First-principles data

| Formula | Space group | Case | Functional | Remark | Result |
|---|---|---|---|---|---|
| a-InGaZnO4 (low density, 5.53 g/cc) | - | O atom (bonded to 1 In and 2 Ga; 3.46 Å from the defect) at an O vacancy holding one H (charge -1; as H on metal; the missing O was bonded to 4 In; nearest metals In at 1.9 Å, In at 2.0 Å, In at 2.5 Å, In at 2.7 Å and Ga at 3.6 Å) | HSE06 on r2SCAN geometries | such values missed their lab check; a learned potential made the glass; metals trap two of the electrons, and in HSE06 such forms are almost never as stable as charge +1; includes a lasting rearrangement of the glass | nuclear quadrupole coupling constant C_Q of ¹⁷O 6.08 MHz |
| solid Ga(C3H9As)Cl3 (C3H9As has SMILES C[As](C)C) | - | molecular crystal, space group P21/m, Z = 2 in the primitive cell | rev-vdW-DF2 | - | density 2.105 g/cm^3; cell edge length parallel to the unique axis 10.109 Å; lowest Γ-point optical phonon wavenumber 36 cm^-1 |
| Langmuir–Hinshelwood step NH* + O* → OH* + N* on Si-terminated tetragonal MoSi2(112) | - | - | harmonic transition-state theory on RPBE//rev-vdW-DF2 | the surface itself rearranges | lg(k_rev/s⁻¹) at 300 °C, site-normalised, unit coverages 6.5 |
| Ru(EtCp)2 adsorbed on chlorinated monoclinic HfO2(-111), with 2.3 terminal Cl and 6.9 bridging Cl per nm² | - | coverage 0.76 per nm², intact | RPBE-D3//r2SCAN+rVV10 | not checked against measurements | energy of adsorption, negative when adsorption is favorable -0.67 eV |
| AlH2(iPr-amd) adsorbed on Al/Ni-terminated NiAl(110) | - | iPr-amd: N,N'-diisopropylacetamidinate | rev-vdW-DF2 | - | smallest bond length between Al of the adsorbate and Ni of the surface 2.40 Å; shortest aluminum-aluminum bond from adsorbate to surface 2.90 Å; smallest bond length between H of the adsorbate and Ni of the surface 1.54 Å; intramolecular Al–C bond length of the adsorbed species 2.35 Å; longest carbon-carbon bond length in the adsorbate 1.53 Å; intramolecular Al–N bond length of the adsorbed species 1.92 Å |
| SiH4/W(110) adsorption system | - | - | detailed balance with unit sticking on rev-vdW-DF2 | this method missed its lab check on binding energies | common logarithm of the desorption rate coefficient k_des in s⁻¹ at 200 °C -12.5; common logarithm of the desorption rate coefficient k_des in s⁻¹ at 300 °C -7.5; common logarithm of the desorption rate coefficient k_des in s⁻¹ at 400 °C -4.1 |
| formation of MoONCl3* and HCl* from MoO(HCl)NCl3* on the Mo/N-terminated (001) facet of β-phase Mo2N | - | - | harmonic transition-state theory on optB88-vdW//rev-vdW-DF2 | the same calculation in rev-vdW-DF2 missed its lab check on barriers; only an estimate, as no saddle converged | log10(k1/s⁻¹), forward step, T = 200 °C 10.2; log10(k1/s⁻¹), forward step, T = 300 °C 10.7; log10(k1/s⁻¹), forward step, T = 400 °C 11.0 |
| TiAl | P4/mmm | V_Ti–B complex | r²SCAN | not checked against measurements; run without spin, though r2SCAN would give the crystal moments; it has a very soft mode at the vacancy, so its vibrations are rough | log10 of the vacancy concentration per host atom required to trap 50% of the B at 100 °C -5.4; log10 of the vacancy concentration per host atom required to trap 50% of the B at 400 °C -3.8; log10 of the vacancy concentration per host atom required to trap 50% of the B at 800 °C -3.1 |